{"compound": "La2Rh4AgSb3", "space_group": "P-4m2, #115", "system": "neutral lanthanum-on-rhodium antisite defect (site 2 of 3), relative to the pure elements, supercell of 30 atoms", "method": "HSE06", "remark": "doubtful: it includes the strain energy of another functional's geometry", "E_f [eV]": 1.8}
{"compound": "CsH2I", "space_group": "Pmmn", "system": "(100) surface, 10.8 Å film", "method": "r2SCAN", "ionization potential (IP) [eV]": 5.4}
{"compound": "U2Pd2In", "space_group": "P4/mbm", "system": "(100) surface, 7.5 Å film", "method": "PET-OMat-S (machine-learned potential)", "E_surf [J/m2]": 1.3}
{"compound": "NaCd2InS4", "space_group": "I-42m", "method": "r2SCAN", "lattice parameter a [Å]": 6.070, "unit-cell parameter c [Å]": 11.29}
{"compound": "Nb5Sn(100)", "space_group": "Cmmm, #65", "system": "film thickness 4.6 Å", "method": "r2SCAN", "E_surf [J/m2]": 2.0}
{"compound": "α-GaBr2(001)", "system": "film thickness 10.0 Å", "method": "PBEsol", "electron affinity [eV]": 3.7}
{"compound": "Cu2SnTe3", "space_group": "Imm2", "system": "(010) surface, 6.4 Å film", "method": "r2SCAN+SOC", "ionization potential (IP) [eV]": 4.7}
{"compound": "RuIr2Co", "space_group": "P4/mmm, #123", "method": "LDA", "remark": "doubtful", "magnetization M [μB/atom]": 0.2}